{"formula": "cyclo[CCCHCHCH](ads) → CCHCHCHC(ads) on Pt(111)", "xc": "rev-vdW-DF2", "TS bond distance of the cleaving C–C bond [angstrom]": 1.90, "imaginary frequency of the transition state (magnitude, rigid slab) [cm-1]": 403, "Q_ads^TS (Bader, net) [e]": -0.23, "ZPE correction to the forward barrier [eV]": -0.07}